First-principles data

| formula | symmetry | system | method | remark | result |
|---|---|---|---|---|---|
| Al2AgZr | P4/mmm | - | PET-OMAD-S (machine-learned potential) | - | E_f -0.39 eV atom⁻¹ |
| TiAlSiN | P6_3mc | - | HSE06 hybrid DFT | doubtful: it includes the strain energy of another functional's geometry | E_f -0.38 eV atom⁻¹ |
| MgRb2CsCl5 | Immm | - | PET-OMat-S (machine-learned potential) | - | lowest zone-center optical phonon frequency (negative if imaginary) 39.45 1/cm |
| Al2RuTi | Fm-3m | - | r2SCAN+D3(BJ)-ATM | - | E_f -0.51 eV atom⁻¹ |
| In2Si2S3O3 | P1 | +2% uniaxial strain along [001], other dimensions held | r2SCAN meta-GGA | - | E_strain 2.624 meV atom⁻¹; uniaxial stress σ (positive in tension) 2.404 GPa |
| NiCu2Sn2 | P-6m2 | +1.2% shear strain between [1-100] and [0001] | DFT-LDA | - | D(E) averaged from about 0.2 eV below to about 0.2 eV above E_F 0.260 states/eV per atom; E_strain 0.393 meV atom⁻¹; σ_shear 0.644 GPa |
| ordered BeS0.8Te0.2 | I-4m2 | - | r2SCAN meta-GGA | - | CBM effective mass 0.40 m0 |
| ScYN2 | P4/nmm | - | LMBJ | doubtful | CBM effective mass 0.32 m0 |